First-principles data

Q: What does r2SCAN, averaged at 300 K give for Al4As2O9 in P-3c1?
A: The ⟨m$_h$*⟩ is 1.98 m_e.

Task: estimate the r2SCAN+rVV10, averaged at 300 K result for Li$_2$In$_2$GeSe$_6$ in Cc, #9.
Answer: ⟨m$_h$*⟩ 1.33 m_e

Task: estimate the a calculation of effective masses (r2SCAN on HSE06's structure, without spin-orbit coupling) result for Sr$_2$SnGeO$_6$ in I4/m, #87.
Answer: ⟨m$_h$*⟩ 1.71 m_e, electron effective mass for density of states calculations 0.29 m_e, electron effective mass in the lightest direction 0.27 m_e, electron effective mass in the heaviest direction 0.31 m_e, energy separation to the next conduction band at the CBM 4.07 eV and hole DOS mass 6.57 m_e

Q: What does r2SCAN+rVV10, averaged at 300 K give for NbSe$_2$S$_2$ in P-1, #2?
A: The ⟨m$_h$*⟩ is 1.04 m_e.

Task: estimate the a calculation of effective masses (r2SCAN on HSE06's structure, without spin-orbit coupling) result for NaLaSe$_2$ in R-3m, #166.
Answer: ⟨m$_h$*⟩ 1.42 m_e, electron effective mass for density of states calculations 1.55 m_e, electron effective mass in the lightest direction 0.65 m_e, electron effective mass in the heaviest direction 0.65 m_e, energy separation to the next conduction band at the CBM 1.09 eV and hole DOS mass 4.42 m_e

Q: What does r2SCAN+D4, averaged at 300 K give for Ac2GeI2 in R-3m?
A: The ⟨m$_h$*⟩ is 0.96 m_e.

Task: estimate the r2SCAN, averaged at 300 K result for AlOI in Pca21.
Answer: ⟨m$_h$*⟩ 0.88 m_e

Q: What does r2SCAN, averaged at 300 K give for YHf$_2$TaO$_8$ in P2/c, #13?
A: The ⟨m$_h$*⟩ is 1.39 m_e.

Task: estimate the a calculation of effective masses (r2SCAN on HSE06's structure, without spin-orbit coupling) result for Mg$_3$SbN in Pm-3m, #221.
Answer: ⟨m$_h$*⟩ 0.38 m_e, electron effective mass for density of states calculations 0.50 m_e, electron effective mass in the lightest direction 0.24 m_e, electron effective mass in the heaviest direction 0.24 m_e, energy separation to the next conduction band at the CBM 1.65 eV and hole DOS mass 1.01 m_e

Q: What does r2SCAN, averaged at 300 K give for MgGa$_2$SiN$_4$ in I-42m, #121?
A: The ⟨m$_h$*⟩ is 1.24 m_e.

Q: What does a calculation of effective masses (r2SCAN on HSE06+D3's structure, without spin-orbit coupling) give for YTeCl in Pmmn?
A: The ⟨m$_h$*⟩ is 0.47 m_e, the electron effective mass for density of states calculations is 2.08 m_e, the electron effective mass in the lightest direction is 0.99 m_e, the electron effective mass in the heaviest direction is 1.48 m_e, the energy separation to the next conduction band at the CBM is 0.02 eV and the hole DOS mass is 0.84 m_e.

Task: estimate the r2SCAN, averaged at 300 K result for anatase-type SnO$_2$.
Answer: ⟨m$_h$*⟩ 4.02 m_e

Task: estimate the r2SCAN+rVV10, averaged at 300 K result for Hg5Re2O10 in P21/c.
Answer: ⟨m$_h$*⟩ 3.11 m_e

Q: What does r2SCAN, averaged at 300 K give for BiTaO$_4$ in P2/c, #13?
A: The ⟨m$_h$*⟩ is 0.90 m_e.

Q: What does a calculation of effective masses (r2SCAN on HSE06's structure, without spin-orbit coupling) give for Tl$_3$TaS$_4$ in I-43m, #217?
A: The ⟨m$_h$*⟩ is 1.30 m_e, the electron effective mass for density of states calculations is 3.026 m_e, the electron effective mass in the lightest direction is 1.173 m_e, the electron effective mass in the heaviest direction is 1.173 m_e, the energy separation to the next conduction band at the CBM is 0.00 eV and the hole DOS mass is 5.002 m_e.

Task: estimate the r2SCAN, averaged at 300 K result for Ba$_5$Au$_2$O$_8$ in I4/mmm, #139.
Answer: ⟨m$_h$*⟩ 2.06 m_e

Q: What does r2SCAN+rVV10, averaged at 300 K give for cubic PbTiO$_3$ in Pm-3m, #221?
A: The ⟨m$_h$*⟩ is 0.48 m_e.

Q: What does r2SCAN+rVV10, averaged at 300 K give for PbSnS2 in R3m?
A: The ⟨m$_h$*⟩ is 0.13 m_e.

Q: What does r2SCAN+rVV10, averaged at 300 K give for SrZrN$_2$ in R-3m, #166?
A: The ⟨m$_h$*⟩ is 0.54 m_e.

Q: What does r2SCAN, averaged at 300 K give for Si2PH in Pnma?
A: The ⟨m$_h$*⟩ is 1.26 m_e.

Task: estimate the r2SCAN, averaged at 300 K result for rock-salt SrTe in Fm-3m.
Answer: ⟨m$_h$*⟩ 0.68 m_e

Q: What does a calculation of effective masses (r2SCAN on HSE06's structure, without spin-orbit coupling) give for CuScTe$_2$ in P3m1, #156?
A: The ⟨m$_h$*⟩ is 0.402 m_e, the electron effective mass for density of states calculations is 2.078 m_e, the electron effective mass in the lightest direction is 0.66 m_e, the electron effective mass in the heaviest direction is 0.91 m_e, the energy separation to the next conduction band at the CBM is 1.17 eV and the hole DOS mass is 0.987 m_e.

Q: What does r2SCAN, averaged at 300 K give for Sr$_2$ZnTeO$_6$ in C2/m, #12?
A: The ⟨m$_h$*⟩ is 1.88 m_e.

Task: estimate the r2SCAN, averaged at 300 K result for NaMnP in P4/nmm, #129.
Answer: ⟨m$_h$*⟩ 0.82 m_e

Task: estimate the r2SCAN+rVV10, averaged at 300 K result for Bi$_3$InS$_6$ in R3m, #160.
Answer: ⟨m$_h$*⟩ 1.02 m_e

Q: What does r2SCAN, averaged at 300 K give for MoAsTe$_2$ in P-3m1, #164?
A: The ⟨m$_h$*⟩ is 2.16 m_e.

Q: What does r2SCAN, averaged at 300 K give for CaCu$_2$SiSe$_4$ in I222, #23?
A: The ⟨m$_h$*⟩ is 0.366 m_e.

Task: estimate the r2SCAN, averaged at 300 K result for LiGaSi$_2$O$_6$ clinopyroxene in C2/c, #15.
Answer: ⟨m$_h$*⟩ 4.33 m_e

Task: estimate the r2SCAN+D4, averaged at 300 K result for Hg$_2$AsI in Pmma, #51.
Answer: ⟨m$_h$*⟩ 0.59 m_e

Task: estimate the a calculation of effective masses (r2SCAN on HSE06's structure, without spin-orbit coupling) result for GaAlSnO$_5$ in C2/m, #12.
Answer: ⟨m$_h$*⟩ 7.31 m_e, electron effective mass for density of states calculations 0.37 m_e, electron effective mass in the lightest direction 0.33 m_e, electron effective mass in the heaviest direction 0.47 m_e, energy separation to the next conduction band at the CBM 1.92 eV and hole DOS mass 8.99 m_e

Q: What does PBE, averaged at 300 K give for BaLuCuSe3 in Cmcm?
A: The ⟨m$_h$*⟩ is 0.686 m_e.

Q: What does r2SCAN+rVV10, averaged at 300 K give for BaCu2S2 in I4/mmm?
A: The ⟨m$_h$*⟩ is 1.40 m_e.